Calculated properties

[r2SCAN + SOC] hexagonal Bi2O3 (P6_3mc): energy separation of the spin-split valence bands = 7 meV, spin-splitting parameter α of the valence band = 0.11 eV Å, conduction band spin-splitting energy = 29 meV, CB spin-splitting coefficient α = 0.49 eV Å
[r2SCAN + SOC] BaSrAgSb (F-43m): energy separation of the spin-split valence bands = 4 meV, conduction band spin-splitting energy = 0.00 meV
[r2SCAN + SOC] orthorhombic LiAlSe2 (Pna2_1): energy separation of the spin-split valence bands = 0.00 meV, spin-splitting parameter α of the valence band = 0.13 eV Å, conduction band spin-splitting energy = 0.00 meV
[r2SCAN + SOC] Na4CrO5 (I4): energy separation of the spin-split valence bands = 0.00 meV, conduction band spin-splitting energy = 4 meV
[r2SCAN + SOC] tetragonal CaAl2Te4 (I422): energy separation of the spin-split valence bands = 0.00 meV, spin-splitting parameter α of the valence band = 0.08 eV Å, conduction band spin-splitting energy = 0.00 meV
[r2SCAN + SOC] Ag4CdGe2S7 (Cc): energy separation of the spin-split valence bands = 4 meV, conduction band spin-splitting energy = 0.00 meV
[r2SCAN + SOC] Cd3PI2Br (Pm): energy separation of the spin-split valence bands = 0.00 meV, spin-splitting parameter α of the valence band = 0.09 eV Å, conduction band spin-splitting energy = 0.00 meV, CB spin-splitting coefficient α = 0.25 eV Å
[r2SCAN + SOC] orthorhombic CuSbOS (Pbcm): energy separation of the spin-split valence bands = 0.00 meV, spin-splitting parameter α of the valence band = 0.00 eV Å, conduction band spin-splitting energy = 0.00 meV, CB spin-splitting coefficient α = 0.00 eV Å
[r2SCAN + SOC] monoclinic C4H10CdN6OS2 (P2/c): energy separation of the spin-split valence bands = 0.00 meV, spin-splitting parameter α of the valence band = 0.00 eV Å, conduction band spin-splitting energy = 0.00 meV, CB spin-splitting coefficient α = 0.00 eV Å
[r2SCAN + SOC] tetragonal Ca2SnO4 (P4_2/ncm): energy separation of the spin-split valence bands = 0.00 meV, spin-splitting parameter α of the valence band = 0.00 eV Å, conduction band spin-splitting energy = 0.00 meV, CB spin-splitting coefficient α = 0.00 eV Å
[r2SCAN + SOC] orthorhombic C5H8LiNO4 (P2_12_12_1): energy separation of the spin-split valence bands = 0.00 meV, conduction band spin-splitting energy = 0.00 meV
[r2SCAN + SOC] monoclinic KVBr2F4 (C2/m): energy separation of the spin-split valence bands = 0.00 meV, spin-splitting parameter α of the valence band = 0.00 eV Å, conduction band spin-splitting energy = 0.00 meV, CB spin-splitting coefficient α = 0.00 eV Å
[r2SCAN + SOC] rhombohedral Rb6CaBr8 (R-3): energy separation of the spin-split valence bands = 0.00 meV, spin-splitting parameter α of the valence band = 0.00 eV Å, conduction band spin-splitting energy = 0.00 meV, CB spin-splitting coefficient α = 0.00 eV Å
[r2SCAN + SOC] PbGe(PO4)2 (C2/c): energy separation of the spin-split valence bands = 0.00 meV, spin-splitting parameter α of the valence band = 0.00 eV Å, conduction band spin-splitting energy = 0.00 meV, CB spin-splitting coefficient α = 0.00 eV Å
[r2SCAN + SOC] orthorhombic La2ZnO4 (Pnma): energy separation of the spin-split valence bands = 0.00 meV, spin-splitting parameter α of the valence band = 0.00 eV Å, conduction band spin-splitting energy = 0.00 meV, CB spin-splitting coefficient α = 0.00 eV Å
[r2SCAN + SOC] cubic Ra2HgSn (Fm-3m): energy separation of the spin-split valence bands = 0.00 meV, spin-splitting parameter α of the valence band = 0.00 eV Å, conduction band spin-splitting energy = 0.00 meV, CB spin-splitting coefficient α = 0.00 eV Å
[r2SCAN + SOC] rhombohedral RbAgPb2Br6 (R3): energy separation of the spin-split valence bands = 21 meV, spin-splitting parameter α of the valence band = 0.32 eV Å, conduction band spin-splitting energy = 310 meV, CB spin-splitting coefficient α = 1.6 eV Å
[r2SCAN + SOC] SiO2 (P2/c): energy separation of the spin-split valence bands = 0.00 meV, spin-splitting parameter α of the valence band = 0.00 eV Å, conduction band spin-splitting energy = 0.00 meV, CB spin-splitting coefficient α = 0.00 eV Å
[r2SCAN + SOC] orthorhombic Li3IO4 (Pmn2_1): energy separation of the spin-split valence bands = 5 meV, conduction band spin-splitting energy = 13 meV, CB spin-splitting coefficient α = 0.28 eV Å
[r2SCAN + SOC] monoclinic C14H12ClNO (Pc): energy separation of the spin-split valence bands = 0.00 meV, conduction band spin-splitting energy = 0.00 meV
[r2SCAN + SOC] tetragonal FeGa3 (P4_2/mnm): energy separation of the spin-split valence bands = 0.00 meV, spin-splitting parameter α of the valence band = 0.00 eV Å, conduction band spin-splitting energy = 0.00 meV, CB spin-splitting coefficient α = 0.00 eV Å
[r2SCAN + SOC] monoclinic FrTl5Br6 (C2/m): energy separation of the spin-split valence bands = 0.00 meV, spin-splitting parameter α of the valence band = 0.00 eV Å, conduction band spin-splitting energy = 0.00 meV, CB spin-splitting coefficient α = 0.00 eV Å
[r2SCAN + SOC] orthorhombic Nb(S2)(P2S6) (Cmce): energy separation of the spin-split valence bands = 0.00 meV, spin-splitting parameter α of the valence band = 0.00 eV Å, conduction band spin-splitting energy = 0.00 meV, CB spin-splitting coefficient α = 0.00 eV Å
[r2SCAN + SOC] triclinic C18H28N4O2S2Si (P-1): energy separation of the spin-split valence bands = 0.00 meV, spin-splitting parameter α of the valence band = 0.00 eV Å, conduction band spin-splitting energy = 0.00 meV, CB spin-splitting coefficient α = 0.00 eV Å